When TmHF2 [P-3m1] is calculated with DFT-r2SCAN, the bulk elastic modulus is 72 GPa.